- zinc(II) oxide (ZnO): GW (G₀W₀@PBE) computed band gap E_g 2.02 eV; vs experiment: band gap = 3.2 eV (300 K)